crystal	functional	result
chlorine on the (111) surface of silicon	VASP (PBE)	grafting energy -0.567 eV per site; ionisation potential 5.70 eV; electron affinity 5.13 eV
Si(111) terminated with 2/3 H and 1/3 OH under −2% strain	VASP (PBE)	grafting energy -0.151 eV per site; ionisation potential 4.32 eV; electron affinity 3.96 eV
⅔ NC + ⅓ P on the C face of 3C-SiC(111)	VASP (PBE)	grafting energy 0.773 eV per site; ionisation potential 9.76 eV; electron affinity 8.41 eV
Ge(111) terminated with 2/3 As and 1/3 CN	PBEsol	grafting energy 0.0734 eV per site
⅓ CH3 + ⅓ OH + ⅓ SiH3 on Si(111) at −1% strain	our DFT code (LDA)	grafting energy -0.193 eV per site
germanium (111) surface strained by +3% with chlorine on two-thirds of its sites and arsenic on the rest	VASP (PBE)	grafting energy -0.325 eV per site
Ge(111) terminated with 2/3 I and 1/3 OLi under −2% strain	our DFT code (LDA)	grafting energy -0.876 eV per site; ionisation potential 4.10 eV
⅓ CH3 + ⅓ Cl + ⅓ H on Si(111) at +2.5% strain	our DFT code (LDA)	grafting energy -0.181 eV per site; ionisation potential 4.80 eV; electron affinity 4.50 eV
⅓ F + ⅓ H + ⅓ NC on diamond (111)	PBEsol	grafting energy 0.747 eV per site
Si(111) with 1/3 ML each of H, OH and SH under +2.8% strain	PBEsol	grafting energy -0.331 eV per site
NC on the Si face of 3C-SiC(111) at −2.3% strain	PBEsol	grafting energy -0.175 eV per site
C-face 3C-SiC(111) terminated with 2/3 ML CN and 1/3 ML CCH under −1% strain	PBEsol	grafting energy 0.693 eV per site